We ran WC on ZrK2H6 (space group P-62m, hexagonal) and found that its ΔE_f is -0.5 eV atom⁻¹. We ran r2SCAN+SOC on SnInNb (space group Cmcm, orthorhombic) and found that its ΔE_f is 0.0 eV atom⁻¹. When ScYN2 (space group C2/m, monoclinic) is calculated with hybrid DFT (HSE06), the ΔE_f is -1.9 eV atom⁻¹. We ran MACE-MPA-0 (machine-learned potential) on Cu2SrO3 (space group Pmmn, orthorhombic) and found that its ΔE_f is -1.5 eV atom⁻¹. We ran PET-OMAD-S (machine-learned potential) on CuTa2Zr2 (space group I4/mmm, tetragonal) and found that its ΔE_f is 0.0 eV atom⁻¹. When ZnTlAlS3Te (space group P1) is calculated with DFT (PBEsol), the ΔE_f is -0.6 eV atom⁻¹. When Ti2ZrScP2 (space group I4mm, tetragonal) is calculated with DFT (PBEsol), the ΔE_f is -1.3 eV atom⁻¹. When In2AuPd (space group Fm-3m, cubic) is calculated with DFT (LDA), the ΔE_f is -0.3 eV atom⁻¹. We ran hybrid DFT (HSE06) on SnHgAg2S4 (space group I-42m, tetragonal) and found that its ΔE_f is -0.3 eV atom⁻¹. We ran vdW-DF-C09 on LaAlSe2 (space group P21/m) (remark: doubtful: it includes the strain energy of another functional's geometry) and found that its ΔE_f is -1.4 eV atom⁻¹. When HfTi5CN5 (space group P3m1, trigonal) is calculated with DFT (LDA) (remark: doubtful: it includes the strain energy of another functional's geometry), the ΔE_f is -2.0 eV atom⁻¹. When Sn2Cs2Br3Cl2I (space group Amm2, orthorhombic) is calculated with DFT (r2SCAN), the ΔE_f is -1.5 eV atom⁻¹.